1. TaNbP2 [C2], chemically ordered, Imm2: PBEsol relative energy vs. the Pc ordering with 38% heteroatomic pairs -0.644 meV atom⁻¹